First-principles data

Within r2SCAN+rVV10, an unsupported 6-cation-layer HfO2 (110) slab cleaved from the tetragonal P42/nmc phase (indexed on a 3.6 × 3.6 × 5.2 Å cell, with 1 NH3 taken up on each face per 26 Å² cell) (remark: not checked against measurements; the film left that phase as it relaxed, and what it became depends on the search) is found to have a surface relaxation of the metal-layer spacing d_1,2 compared with the bulk crystal (first layer outermost, mean of both surfaces) of 4.1 %, a surface relaxation of the metal-layer spacing d_2,3 compared with the bulk crystal (first layer outermost, mean of both surfaces) of 4.4 % and a surface relaxation of the metal-layer spacing d_3,4 compared with the bulk crystal (first layer outermost, mean of both surfaces) of 4.4 %.
Within r2SCAN+rVV10, an unsupported 6-cation-layer (001) slab cleaved from ferroelectric o-Hf0.5Zr0.5O2 (Pca21) (polar axis c, Hf and Zr in alternate planes, at +3% biaxial strain, with 1 × (OH⁻ added on the positive face and H⁺ added on the negative face) per 28 Å² cell) (remark: not checked against measurements) is found to have a (d_1,2 − d_bulk)/d_bulk for cation planes numbered from the +P face of -5.6 %, a (d_2,3 − d_bulk)/d_bulk for cation planes numbered from the +P face of -1.4 %, a (d_3,4 − d_bulk)/d_bulk for cation planes numbered from the +P face of -1.3 %, a (d_4,5 − d_bulk)/d_bulk for cation planes numbered from the +P face of 1.8 % and a (d_5,6 − d_bulk)/d_bulk for cation planes numbered from the +P face of -2.6 %.
Within r2SCAN+rVV10, a freestanding (100)-oriented antipolar Pbca ZrO2 thin film with a thickness of 6 cation layers (indexed on a 10.1 × 5.3 × 5.1 Å cell, with 4 H2O taken up on each face per 27 Å² cell) (remark: not checked against measurements) is found to have a surface relaxation of the metal-layer spacing d_1,2 compared with the bulk crystal (first layer outermost, mean of both surfaces) of -0.3 %, a surface relaxation of the metal-layer spacing d_2,3 compared with the bulk crystal (first layer outermost, mean of both surfaces) of -0.1 % and a surface relaxation of the metal-layer spacing d_3,4 compared with the bulk crystal (first layer outermost, mean of both surfaces) of 0.1 %.
an isolated slab of 3 cation layers cleaved from bulk brookite TiO2 parallel to (111) (indexed on a 9.2 × 5.4 × 5.1 Å cell, bare) was studied in r2SCAN+rVV10 (remark: this method missed its lab check), where its surface relaxation of the metal-layer spacing d_1,2 compared with the bulk crystal (first layer outermost, mean of both surfaces) equals -0.2 %.